| Formula | Symmetry | Theory | K0 [GPa] |
|---|---|---|---|
| Be2AsN3 | Cmc21 | PET-OMat-S (machine-learned potential) | 186 |